First-principles data

Crystal	Symmetry	System	Functional	Remark	Result
GeBiSbTe4	-	sheet, +2.4% biaxial strain in its plane	r2SCAN	doubtful	ionization potential (IP) 5.5 eV
AgCaNSr	Cmcm, no. 63	-	SevenNet-l3i5 (machine-learned potential)	without LO-TO splitting	ω_max(Γ) 353 cm^-1
Y3NiAg2	P4/mmm	-	MACE-MPA-0 (machine-learned potential)	-	VRH shear modulus G 26.97 GPa; Young's modulus E in the Hill approximation 71.31 GPa; C11 105.7 GPa; C12 44.38 GPa; C13 50.56 GPa; C33 97.90 GPa
CrGa	P2₁, no. 4	-	r2SCAN	-	formation energy from the elements -0.1 eV per atom
Sn2Cd2SeTe3	R-3m	-	HSE06	-	theoretical band gap 0.0 eV
CdHg₄MgSe₂Te₄	C2, no. 5	-	HSE06	-	calculated density 6.869 g/cm3; mean NN distance 2.601 Å; a 21.35 Å; b 4.901 Å; c-axis lattice parameter 7.670 Å; conventional-cell β 104.4 degrees
C₃₄H₂₆	P1̄, no. 2	P = 1.5 GPa	r2SCAN+D3(BJ)	-	minimum optical phonon frequency ω_min at the Γ point (imaginary modes negative) 73.04 cm^-1
Pd2PtCd2O8	C2/m	-	SevenNet-l3i5 (machine-learned potential)	-	formation energy from the elements -0.6 eV per atom
GaNi₉Sc₂	P4/mmm, no. 123	biaxially strained by -1.2% in the (001) plane	LDA	-	total magnetic moment per atom 0.1 Bohr magnetons per atom
CdSe₄Sn₃	R3̄m, no. 166	ordering with R3m symmetry, 12% of pairs unlike	MACE-MPA-0 (machine-learned potential)	-	relative energy E_rel (reference: R3̄m ordering) 0.513 meV/atom
ClFYb	P4/nmm, no. 129	P = 6 GPa	HSE06	doubtful: two programs disagree under PBEsol	atomic volume 15 Å^3/atom
monoclinic copper germanium sulphide	-	biaxially strained by -2% in the (100) plane	HSE06	-	atomic volume 18 Å^3/atom